DFT results

Cs2Ca(TeO3)2 in R-3m
functional: r2SCAN
closest Te–O contact distance: 1.87 Å
closest Ca–O contact distance: 2.40 Å
closest Cs–O contact distance: 3.12 Å

Sc2SnC in P63/mmc
functional: r2SCAN
mean Bader basin volume V_Bader of Sc: 10.9 Å³
mean Bader basin volume V_Bader of Sn: 33.0 Å³
mean Bader basin volume V_Bader of C: 18.2 Å³